Task: estimate the BLYP result for rhombohedral LaPdGaAl (11-20) (R3m, #160) (6.4 Å thick layer).
Answer: work function 3.13 eV

Task: estimate the rVV10 result for a substitutional antimony impurity at the tin site (site 1 of 3) in monoclinic Sn5Te6 (C2/m, #12) (on 1 of 15 sublattice sites).
Answer: lattice constant a 7.698 Å, lattice constant b 4.446 Å, lattice constant c 21.97 Å, mean distance from the doped site to its 6 nearest neighbours 3.142 Å and change in volume per atom 0.377 %

Q: What does r2SCAN+D3(BJ) give for a neutral vacant tantalum site (4-fold site) in monoclinic TaMoS3Te (Pm, #6) (24-atom supercell, elemental reference states)?
A: The formation energy is 3.73 eV.

Q: What does PBEsol give for hexagonal TaSn2 (11-20) (P6_222, #180) (6.2 Å thick layer)?
A: The work function is 4.23 eV.

Task: estimate the r2SCAN-L result for Y5SnS4 (I4/m) (remark: doubtful: it includes the strain energy of another functional's geometry).
Answer: formation energy -1.88 eV per atom

Task: estimate the r2SCAN+SOC result for a neutral Ta vacancy (next to 6 Ge, 7 Ta and 1 V) in Ta9VGe6 (Amm2) (32-atom cell).
Answer: density of states within about 0.4 eV of the Fermi level 0.480 states/eV per atom

Q: What does r²SCAN give for a substitutional silicon impurity at the indium site in hexagonal yttrium indium oxide (P6_3cm, #185) (on 1 of 6 sublattice sites)?
A: The lattice constant a is 6.226 Å, the lattice constant c is 12.18 Å, the mean distance from the doped site to its 5 nearest neighbours is 1.771 Å and the change in volume per atom is -2.746 %.

Task: estimate the HSE06 result for Fe substituting for W in Ta3W2Ru (P4/mmm) (1 in 8).
Answer: density of states within about 0.4 eV of the Fermi level 0.430 states/eV per atom, spin polarisation near the Fermi level 6.44 %, net spin moment of the cell 2.293 μB and largest spin moment on one atom 2.902 μB

Task: estimate the SCAN+rVV10 result for the (010) surface of Mg3S2Se (Cc) (12.2 Å film).
Answer: surface energy 0.69 J/m²

Q: What does HSE06 give for monoclinic La3AgO6 (110) (P2/m, #10) (9.5 Å thick layer)?
A: The mean distance to the nearest neighbour is 2.155 Å, the distance between the film's outermost nuclei is 8.350 Å and the shortest distance between two atoms is 1.974 Å.

Q: What does SCC-DFTB (tight binding) give for hcp silver (10-11) (4.4 Å thick layer)?
A: The density of states within about 0.2 eV of the Fermi level is 0.388 states/eV per atom.

Q: What does PBEsol give for tetragonal MoFe4 (101) (I4/m, #87) (7.9 Å thick layer)?
A: The density of states within about 0.2 eV of the Fermi level is 0.951 states/eV per atom, the spin polarisation near the Fermi level is -13.12 % and the largest spin moment on one atom is 2.529 μB.

Task: estimate the HSE12s result for trigonal LiSrZnF6 (11-20) (P312, #149) (5.1 Å thick layer).
Answer: work function 10.04 eV

Task: estimate the PET-OMAD-S (machine-learned potential) result for neutral antisite bismuth on the gold sublattice in rhombohedral PdAuBi6 (R-3, #148) (32-atom supercell, elemental reference states).
Answer: formation energy 0.53 eV

Task: estimate the r²SCAN result for orthorhombic Pd6Al5 (001) (Immm, #71) (19.3 Å thick layer).
Answer: surface energy 1.38 J/m²

Q: What does optB88-vdW give for a slab model of the (11-20) surface of TaWC2 (around 7 angstroms thick, outermost tantalum swapped out for molybdenum)?
A: The density of states within about 0.2 eV of the Fermi level is 0.583 states/eV per atom.